Calculated properties

Compound; Symmetry; System; Functional; Remark; Result
antiperovskite Nd₃AlC; -; -; DFT (r2SCAN); -; "rigidity modulus 48.3 GPa; E 117 GPa; Poisson's ratio 0.21; density ρ 5.90 g cm⁻³; B 67.4 GPa; universal anisotropy index A^U 0.00"
YMgRh₂Si₂; P-3m1, trigonal; -; DFT (r2SCAN); -; "interband imaginary permittivity ε″ at 0.5 eV 26; interband imaginary permittivity ε″ at 0.75 eV 32; interband imaginary permittivity ε″ at 1 eV 18; interband imaginary permittivity ε″ at 1.25 eV 11; interband imaginary permittivity ε″ at 1.5 eV 14; interband imaginary permittivity ε″ at 2 eV 13"
Hf₃Al₄C₆; R-3m, rhombohedral; -; DFT (r2SCAN); metallic, and in good metals electrons carry most of the heat; "electron thermal conductivity ke at 300 K (WF law) 21 W/m·K; bulk-to-shear modulus ratio 1.36; longitudinal elastic wave velocity (vl) 7.28 km/s; transverse speed of sound 4.44 km/s; Debye sound velocity vD 4.90 km/s; Debye temperature θD 639 K; minimum phonon thermal conductivity 1.7 W/m·K"
Li4AlOsO6; C2; -; hybrid DFT (HSE06); -; computed E_gap 2.81 eV
YNi₄Sn₂; I4/mcm, tetragonal; -; DFT (r2SCAN); -; "mean net atomic charge of Y from Bader analysis 1.68 e; mean net atomic charge of Ni from Bader analysis -0.47 e; mean net atomic charge of Sn from Bader analysis 0.10 e"
SrAu₄In₆; I-42m, tetragonal; -; DFT (r2SCAN); -; "σ_abs/V for a small spherical nanoparticle in water at λ = 400–700 nm 15 μm²/μm³; σ_abs/V for a small spherical nanoparticle in water at λ = 700–1350 nm 3.2 μm²/μm³"
CaRu2GaC; Cmcm; 99Ru Mössbauer spectrum; DFT (r2SCAN); -; "isomer shift at Ru nuclei with respect to a metallic Ru absorber -0.13 mm/s; quadrupole coupling eQV_zz at the Ru site 0.33 mm/s; main component Vzz of the EFG tensor at Ru 4.23 ×10²¹ V/m²; asymmetry parameter of the electric field gradient at Ru 0.60"
AgGe13Si17P; Pm; -; DFT (r2SCAN); -; mean atomic volume 21.2 Å^3/atom
Pa₂Se₄I; Ima2, orthorhombic; -; hybrid DFT (HSE06); -; computed minimum direct band gap 1.35 eV
Rb₂InNpBr₆; P2₁/c, monoclinic; -; r²SCAN+rVV10; -; μ_0M_s 0.12 T
La₃Pt₄Ge₂; C2/m, monoclinic; -; DFT (r2SCAN); -; "intensity reflection coefficient at 450 nm 41 %; intensity reflection coefficient at 550 nm 43 %; intensity reflection coefficient at 633 nm 56 %; intensity reflection coefficient at 650 nm 56 %"
K₂SnAs₂O₆; P-3m1, trigonal; -; DFT (r2SCAN); -; "distance to the convex hull 32 meV per atom; atomization energy per atom 4.21 eV per atom; density ρ 4.27 g cm⁻³; formation enthalpy with spin-orbit coupling -1.688 eV per atom"